{"formula": "chromium tantalum nitride (CrTaN2)", "sg": "Cm", "case": "(010) surface plane, d_slab = 6.2 Å", "xc": "DFT (PBEsol)", "remark": "not the ground state", "total magnetic moment per atom [μB per atom]": 0.18}
{"formula": "lithium copper fluoride (LiCu2F5)", "sg": "Cmcm", "case": "(001) surface plane, d_slab = 9.7 Å", "xc": "r2SCAN meta-GGA", "total magnetic moment per atom [μB per atom]": 0.25}
{"formula": "Fe2PtNi intermetallic", "sg": "C2/m", "xc": "DFT (PBE)", "total magnetic moment per atom [μB per atom]": 1.63}
{"formula": "FeCoNi4B6", "sg": "Cm", "xc": "DFT (PBEsol)", "total magnetic moment per atom [μB per atom]": 0.05}
{"formula": "Ba3EuO4", "sg": "Pm-3m", "xc": "HSE06 hybrid DFT", "total magnetic moment per atom [μB per atom]": 0.88}
{"formula": "manganese bismuthide", "sg": "P6_3/mmc", "xc": "rev-vdW-DF2", "total magnetic moment per atom [μB per atom]": 1.72, "experimental value": "saturation moment per atom = 1.92 μB (NiAs type, low-temperature phase)"}
{"formula": "MnRuP2", "sg": "Pmc21", "case": "(010) surface, 12.2 Å film", "xc": "DFT (PBE)", "total magnetic moment per atom [μB per atom]": 0.18}
{"formula": "CoFe", "sg": "R-3m", "xc": "DFT (PBEsol)", "total magnetic moment per atom [μB per atom]": 1.96, "experimental value": "CoFe (ordered CsCl type, Pm-3m): saturation moment per atom = 2.5 μB (298 K, atomically ordered, approximate value)"}
{"formula": "LiMnAs", "sg": "P4/nmm", "case": "(100) surface, 9.6 Å film", "xc": "DFT (PBE)", "remark": "not the ground state", "total magnetic moment per atom [μB per atom]": 0.74}
{"formula": "Ru2FePb intermetallic", "sg": "Fm-3m", "case": "(110) surface plane, d_slab = 8.8 Å", "xc": "DFT (PBE)", "total magnetic moment per atom [μB per atom]": 0.95}
{"formula": "CeCu2SiGe", "sg": "I4mm", "xc": "PBE+D3", "total magnetic moment per atom [μB per atom]": 0.06}
{"formula": "CoPd intermetallic", "sg": "C2/m", "case": "(100) surface plane, d_slab = 17.4 Å", "xc": "DFT (PBE)", "total magnetic moment per atom [μB per atom]": 1.12}
{"formula": "chromium nickel telluride (CrNiTe2)", "sg": "P-3m1", "xc": "DFT (PBE)", "total magnetic moment per atom [μB per atom]": 0.67}
{"formula": "Ni3Fe intermetallic", "sg": "Pmmn", "case": "(100) surface plane, d_slab = 4.0 Å", "xc": "DFT (PBEsol)", "total magnetic moment per atom [μB per atom]": 1.19}
{"formula": "manganese nickel silicide (MnNi2Si)", "case": "(110)-oriented film, thickness ≈ 8 Å, Fe substituted for the outermost Mn", "xc": "r2SCAN+rVV10", "total magnetic moment per atom [μB per atom]": 1.07}
{"formula": "rhodium cobalt arsenide (RhCoAs)", "sg": "Pnma", "case": "(010) surface plane, d_slab = 5.7 Å", "xc": "DFT (PBE)", "total magnetic moment per atom [μB per atom]": 0.31}